Crystal; System; Method; Remark; Refractive index; Birefringence; experimental value
rutile (titania); r2SCAN+rVV10 optimized structure; DFT (r2SCAN); of the electrons alone, at long wavelengths; 2.65; 0.220; refractive index = 2.616 (rutile, at 589 nm, lower of two principal indices), size of the birefringence = 0.287 (rutile, visible)